Within HSEsol, PbBi2MgTi2O9 (P1) is found to have a net magnetization of 0.0 μB/atom.
VMn2Co3Ge2P (Amm2) was studied in r2SCAN meta-GGA, where its net magnetization equals 1.2 μB/atom.
LiCa7Y2BiS4F16 (I4mm) was studied in r2SCAN+rVV10, where its net magnetization equals 0.0 μB/atom.
Mg2Rh3Sb (R-3m) was studied in DFT (PBEsol), where its net magnetization equals 0.0 μB/atom.